According to PBE, ordered Sn0.75Si0.25 in P-4m2, #115 ((100) biaxial strain, ε∥ = -4.5%, ε⊥ = 0) has an elastic strain energy of 48.04 meV/atom and a ⟨σ∥⟩ (tension positive) of -5.767 GPa. At the MACE-MPA-0 (machine-learned potential) level, Cu2CoPtAl4 in Cmmm, #65 ((100)-plane biaxial strain: -2%) (remark: doubtful: it relaxed to a cell whose proportions differ from the given one's by over 8%) shows an elastic strain energy of 2.758 meV/atom and a ⟨σ∥⟩ (tension positive) of -1.757 GPa. According to PBEsol, Dy2Hf2O7 in Fd-3m (+1.5% uniaxial strain along [110]) (remark: doubtful) has an elastic strain energy of -10.56 meV/atom. At the PET-OMat-S+D3(BJ) (machine-learned potential) level, NaLaTi2O6 in P4/mmm, #123 ((110) biaxial strain, ε∥ = +2%, ε⊥ = 0) shows an elastic strain energy of 12.19 meV/atom and a ⟨σ∥⟩ (tension positive) of 7.955 GPa. At the MACE-MPA-0 (machine-learned potential) level, CoPt2NiSi4 in Pm, #6 ([001] axis strained uniaxially by -2%) shows an elastic strain energy of 2.582 meV/atom and a uniaxial stress σ (positive in tension) of -3.023 GPa. According to PBEsol, Sc3YIn2Ga3N9 in P31m (-2% uniaxial strain along [1-100]) has an elastic strain energy of 3.823 meV/atom and a uniaxial stress σ (positive in tension) of -5.551 GPa. According to PBEsol, ScAlO3 in R32 (+2% uniaxial strain along [0001], other dimensions held) has an elastic strain energy of 3.629 meV/atom and a uniaxial stress σ (positive in tension) of 6.236 GPa. According to r²SCAN, Ga3AsSb2 in P3m1, #156 ((0001)-plane biaxial strain: +3%) has an elastic strain energy of 18.23 meV/atom and a ⟨σ∥⟩ (tension positive) of 3.490 GPa. According to vdW-DF-cx, BiSbTe3 in P2/m, #10 ([010] axis strained uniaxially by +1%) (remark: doubtful) has an elastic strain energy of 0.480 meV/atom. According to PET-OMat-S (machine-learned potential), Si3Ge3N8 in Pm (+2.4% biaxial strain in the (001) plane) has an elastic strain energy of 15.12 meV/atom and a ⟨σ∥⟩ (tension positive) of 8.527 GPa. At the Stillinger-Weber (force field) level, Hg4SSeTe2 in P3m1, #156 ([0001] axis strained uniaxially by +1.6%) shows an elastic strain energy of 1.277 meV/atom and a uniaxial stress σ (positive in tension) of 0.861 GPa. According to PET-OMAD-S (machine-learned potential), TaNbAsP in Imm2 (-2.4% biaxial strain in the (010) plane) has an elastic strain energy of 14.95 meV/atom and a ⟨σ∥⟩ (tension positive) of -6.297 GPa. At the PET-OMat-S (machine-learned potential) level, CoAgAl2 in P4/mmm, #123 ((001)-plane biaxial strain: -1%) shows an elastic strain energy of 1.274 meV/atom and a ⟨σ∥⟩ (tension positive) of -1.553 GPa. According to LDA, SnS2 in I4/m, #87 ([001] axis strained uniaxially by -0.75%) has an elastic strain energy of 0.397 meV/atom and a uniaxial stress σ (positive in tension) of -0.644 GPa. According to PBE+D3(BJ), ZrSe2 in P-3m1, #164 ([11-20] axis strained uniaxially by -3%) has an elastic strain energy of 7.611 meV/atom and a uniaxial stress σ (positive in tension) of -3.044 GPa. At the CHGNet 0.3.0 (machine-learned potential) level, CuSn4 in Ccce, #68 ((001) biaxial strain, ε∥ = +2%, ε⊥ = 0) shows an elastic strain energy of 4.461 meV/atom and a ⟨σ∥⟩ (tension positive) of 1.360 GPa. At the CHGNet 0.3.0 (machine-learned potential) level, ordered Ge0.0625Si0.9375 in Amm2, #38 ((010)-plane biaxial strain: +1%) shows an elastic strain energy of 1.243 meV/atom and a ⟨σ∥⟩ (tension positive) of 0.956 GPa. At the LDA level, 3C-SiC in F-43m (+1.5% shear strain between [001] and [110]) shows an elastic strain energy of 1.790 meV/atom and a shear component of the stress tensor of 3.781 GPa. At the GFN1-xTB (tight binding) level, ordered In0.5Ga0.5N in Cm, #8 (+1.6% strain along [100], no Poisson relaxation) shows an elastic strain energy of 1.781 meV/atom and a uniaxial stress σ (positive in tension) of 2.315 GPa. At the PET-MAD-S 1.6 (machine-learned potential) level, Sn3Se2Te in I4/mmm, #139 ((100)-plane biaxial strain: -2%) shows an elastic strain energy of 6.266 meV/atom and a ⟨σ∥⟩ (tension positive) of -1.752 GPa. At the Stillinger-Weber (force field) level, Cd2Zn3S3Se2 in R3m, #160 (+3% strain along [0001], no Poisson relaxation) shows an elastic strain energy of 7.853 meV/atom and a uniaxial stress σ (positive in tension) of 3.490 GPa. At the GFN1-xTB (tight binding) level, rutile (TiO2) (+2% strain along [001], no Poisson relaxation) shows an elastic strain energy of 3.449 meV/atom and a uniaxial stress σ (positive in tension) of 5.792 GPa. According to PET-OMat-S (machine-learned potential), a two-dimensional crystal of Pb2Sn2I7Br (+4% in-plane biaxial strain) has an elastic strain energy of 10.63 meV/atom and an average in-plane stress σ2D (+ tensile, − compressive) of 0.645 N/m. According to PBE+D3(BJ), Bi2Te3 in R-3m, #166 ((0001)-plane biaxial strain: +2%) has an elastic strain energy of 4.825 meV/atom and a ⟨σ∥⟩ (tension positive) of 1.190 GPa. At the MACE-MPA-0 (machine-learned potential) level, naquite (FeSi) ((111)-plane biaxial strain: +0.5%) shows an elastic strain energy of 0.638 meV/atom and a ⟨σ∥⟩ (tension positive) of 1.906 GPa. According to PBEsol, Ge5Si9 in R3m, #160 ((0001) biaxial strain, ε∥ = -4.5%, ε⊥ = 0) has an elastic strain energy of 64.06 meV/atom and a ⟨σ∥⟩ (tension positive) of -11.73 GPa. At the PBE level, ordered CdSe0.5Te0.5 in P3m1, #156 ((0001) biaxial strain, ε∥ = +2.25%, ε⊥ = 0) shows an elastic strain energy of 8.376 meV/atom and a ⟨σ∥⟩ (tension positive) of 1.850 GPa. At the SevenNet-l3i5 (machine-learned potential) level, FeB-type HfSi in Pnma, #62 ([001], [010] shear strain component = +1.5%) shows an elastic strain energy of 0.729 meV/atom and a shear component of the stress tensor of 0.908 GPa. At the PET-OMat-S+D3(BJ) (machine-learned potential) level, SnPtS4 in P2/m, #10 ((100)-plane biaxial strain: -1%) shows an elastic strain energy of 2.185 meV/atom and a ⟨σ∥⟩ (tension positive) of -1.788 GPa. At the PET-OMat-S (machine-learned potential) level, ordered W0.375Mo0.625N in P3m1, #156 ((0001)-plane biaxial strain: +2%) shows an elastic strain energy of 12.54 meV/atom and a ⟨σ∥⟩ (tension positive) of 9.753 GPa. At the PBEsol level, ordered NiGe0.5Si0.5 in P21/m, #11 ((100)-plane biaxial strain: +1.6%) (remark: doubtful) shows an elastic strain energy of 4.436 meV/atom. According to SevenNet-0 (machine-learned potential), ordered Sc0.6Al0.4N in R-3m, #166 ((11-20) biaxial strain, ε∥ = +2%, ε⊥ = 0) has an elastic strain energy of 13.84 meV/atom and a ⟨σ∥⟩ (tension positive) of 10.30 GPa.